Computed values

DFT (r2SCAN) gives the 42 Zn atoms in amorphous In-Ga-Zn oxide (In:Ga:Zn = 1:3:6) (defect-free, quenched sample 3) (remark: not checked against measurements; a learned potential made the glass) an atom-to-atom spread (1σ) of the initial-state Zn 1s shift of 0.20 eV, a lowest Zn 1s binding energy relative to the mean over Zn atoms (initial state) of -0.66 eV and a largest positive deviation of the initial-state Zn 1s core-electron binding energy (CEBE) from its mean over the atoms of 0.39 eV. DFT (r2SCAN) gives interstitial Br (Br<sub>i</sub>) in molybdenum (Mo) in Im-3m, no. 229 (most stable site, Br next to 5 Mo, host Mo displaced off the lattice sites) (remark: rough, from a coarse k-mesh) a relaxation volume ΔV<sub>rel</sub> of 24.8 Å^3. DFT (r2SCAN) gives an O atom (neighbours Zn at 1.93 Å (which has 4 O), Zn at 1.96 Å (4 O), In at 2.06 Å (5 O), Zn at 2.23 Å (4 O); 2.31 Å from the defect) at interstitial H (charge 0; as H on metal; nearest metals Zn at 1.7 Å, Zn at 1.9 Å, Zn at 2.5 Å, Zn at 3.1 Å and Zn at 3.1 Å) in a-In-Zn-O (cation ratio In:Zn = 1:1) (remark: a learned potential made the glass; the structure isn't a minimum in HSE06; this form is never the stable one in HSE06) a s-channel spin population in the atom's projector augmented-wave sphere of 0.006 electrons and a spin-up minus spin-down p occupancy of the atom's PAW sphere of 0.076 electrons. r²SCAN+rVV10 predicts that a C atom (bonded to 3 H and C; one of 4 alike) of gaseous neopentane (isolated molecule) has a C–H bond length of 1.09 Å and a carbon–carbon bond length of 1.53 Å. r²SCAN with spin–orbit coupling predicts that SrPb in Cmcm, no. 63 (r2SCAN structure, axes c < a < b) has a ρ₀λ product along a (constant mean free path approximation) of 37.8 ×10⁻¹⁶ Ω m², a resistivity–mean free path product for transport along b, constant-λ approximation of 64.6 ×10⁻¹⁶ Ω m², a product of bulk resistivity and electron mean free path for current along c, with constant mean free path of 29.3 ×10⁻¹⁶ Ω m² and a ρλ (constant λ, from direction-averaged σ) of 39.5 ×10⁻¹⁶ Ω m². r²SCAN+rVV10 predicts that one Sb atom on substrate-free monolayer 1H-MoSe<sub>2</sub> with one vacant Mo site (at its deepest site) has an atom–sheet distance, measured from the sheet's mid-plane of 0.00 Å, a Bader charge of Sb of 1.16 e, a Hirshfeld spin population of Sb, N↑ − N↓ of 0.01 μB, a total spin magnetic moment of 1 μB and a closest Sb–Se distance of 2.65 Å. HSE06 on r²SCAN geometries gives a Zn atom (bonded to 4 O; 3.96 Å from the defect) at an O vacancy holding one H (charge -1; as H on metal; the missing O was bonded to 4 In; nearest metals In at 1.9 Å, In at 2.4 Å, In at 2.7 Å, In at 2.9 Å and In at 3.5 Å) in a-In–Ga–Zn–O with cation ratio In:Ga:Zn = 2:1:1 (remark: such values missed their lab check; a learned potential made the glass; it may ionize in a larger cell; metals trap two of the electrons, and in HSE06 such forms are almost never as stable as charge +1) a nuclear quadrupole coupling constant C_Q of ⁶⁷Zn of 17.8 MHz. rev-vdW-DF2 predicts that CoCp2 adsorbed on bare C54-TiSi2(001) (coverage 0.64 per nm², intact) (remark: not checked against measurements; partly dissociated, with a bond stretched by over 18%; the thin slab distorts; the surface is metastable, as it has a lower form) has an E<sub>ad</sub> (negative values indicate attraction to the surface) of -3.08 eV. rev-vdW-DF2//r²SCAN+rVV10 gives the reaction O-H* + Ru(EtCp)2 → O-Ru(EtCp)* + EtCpH (Ru(EtCp)2 = bis(ethylcyclopentadienyl)ruthenium) at a full inhibitor layer of ethanol (bound by EtOH + OH* → C2H5O* + H2O; 5.9 per nm²), less one molecule per cell, on a-HfO<sub>2</sub> with a surface OH coverage of 6.7 per nm² (1.19 nm² cell) (remark: not checked against measurements; one patch of a glass that a learned potential made) an E(adsorbed products) − E(separated reactants) of 1.87 eV and an overall energy change of reaction from isolated reactants to isolated products of 2.59 eV. transition-state theory on r²SCAN+rVV10 predicts that the reaction SiH3CH3(g) → SiH2CH3* + H* (dissociative adsorption) at the two atoms of one dimer (bare Si and bare Si) on clean strained Si(001)-(2×1), ε<sub>∥</sub> = −3.0% (2.22 nm² cell) (remark: this method missed its lab check on barriers) has a decadic logarithm of the rate per available site in 1/s, from the gas phase over the barrier, at 1 Torr and 400 °C of 3.4, a decadic logarithm of the rate per available site in 1/s, from the gas phase over the barrier, at 1 Torr and 600 °C of 3.1, a decadic logarithm of the rate per available site in 1/s, from the gas phase over the barrier, at 1 Torr and 800 °C of 3.0, a decadic logarithm of the rate per available site in 1/s, from the gas phase over the barrier, at 1 Torr and 1000 °C of 2.9, a log10 of the surface reaction rate constant in s⁻¹, starting from the adsorbed state, at 400 °C of 10.0 and a log10 of the surface reaction rate constant in s⁻¹, starting from the adsorbed state, at 600 °C of 10.5. ωB97X-D3(BJ) predicts that the reactant complex (RC) of HfI<sub>4</sub>(g) + Si(OH)(CH<sub>3</sub>)(OSiH<sub>3</sub>)<sub>2</sub>(g) → Hf(OSi(CH<sub>3</sub>)(OSiH<sub>3</sub>)<sub>2</sub>)I3(g) + HI(g) (singlet; second reactant: a molecular model of a silanol beside a methyl; surface modeled: a low-k organosilicate) has a Hf-I internuclear distance for the bond broken in going from reactants to products of 2.71 Å, a Hf-I MBO (bond broken on reaction) of 1.02, a H-O internuclear distance for the bond broken in going from reactants to products of 0.97 Å, a H-O MBO (bond broken on reaction) of 0.87, a d(Hf–O) for the bond formed by the reaction of 2.28 Å and a Mayer bond order of the new Hf–O bond made by the reaction of 0.37. r²SCAN-D4//ωB97X-D3(BJ) predicts that dissociative electron capture by gaseous CoH(CO)<sub>2</sub> to give Co(CO)<sub>2</sub> + H⁻ (remark: not checked against measurements; the double hybrid and the other functionals disagree) has a thermodynamic threshold energy at 0 K of 1.51 eV.